First-principles data

Crystal & Symmetry & Functional & Unscreened plasma frequency [eV] & r.m.s. Fermi speed [×10⁵ m/s] & Interconnect figure of merit ρλ [×10⁻¹⁶ Ω m²] & Smallest principal plasma frequency [eV] & Maximum plasma energy ħω_p [eV] & ρ$_{0λ}$ along the best axis [×10⁻¹⁶ Ω m²] \\
\hline
Zr$_{3}$NiCuAuAl$_{3}$ & P$\bar{6}$, No. 174 & r²SCAN & 2.34 & 3.12 & 29.3 & 1.61 & 3.34 & 14.5 \\